Calculated properties

With r²SCAN, we obtain for MoPd3Cu2H (space group Pmm2) a ρ_calc of 10.42 g/cm3, a cohesive energy of 4.04 eV per atom and a total density of states (TDOS) at E_F of 0.501 per eV per atom.
With r2SCAN+U, we obtain for monoclinic Na3MoF6 (space group P21/c) a volume of 13.1 Å³/atom.